Simulation summary

When a layer of atomic N on the ferromagnetic Co(0001) surface (4.2 N atoms/nm²) is calculated with rev-vdW-DF2 (remark: this method missed its lab check on pure metals), the average N adsorption energy referenced to gaseous NH3 less 3/2 H2, negative if exothermic is 0.36 eV.
When N/ZrSi2(021) with Si termination, N present as an atomic layer (axes c < a < b, 9.8 N atoms/nm²) is calculated with RPBE on rescaled rev-vdW-DF2 geometries (remark: the same calculation in rev-vdW-DF2 missed its lab check on pure metals; the layer reconstructs the surface, and other reconstructions may be lower), the average N adsorption energy referenced to gaseous NH3 less 3/2 H2, negative if exothermic is 0.33 eV.
We ran RPBE on rescaled rev-vdW-DF2 geometries on a layer of atomic N on the stepped Rh(211) surface (5.6 N atoms/nm²) (remark: the same calculation in rev-vdW-DF2 missed its lab check on pure metals; metastable, as a structure with two adatoms bonded lies lower) and found that its average N adsorption energy referenced to gaseous NH3 less 3/2 H2, negative if exothermic is 0.86 eV.
We ran rev-vdW-DF2 on atomic N adsorbed as a layer on the Al- and Ru-terminated (110) face of RuAl (5.3 N atoms/nm²) (remark: this method missed its lab check on pure metals) and found that its average N adsorption energy referenced to gaseous NH3 less 3/2 H2, negative if exothermic is 0.11 eV.
We ran RPBE on rescaled rev-vdW-DF2 geometries on a layer of atomic N on the Si-terminated tetragonal WSi2(112) surface (4.8 N atoms/nm²) (remark: the same calculation in rev-vdW-DF2 missed its lab check on pure metals) and found that its average N adsorption energy referenced to gaseous NH3 less 3/2 H2, negative if exothermic is 0.32 eV.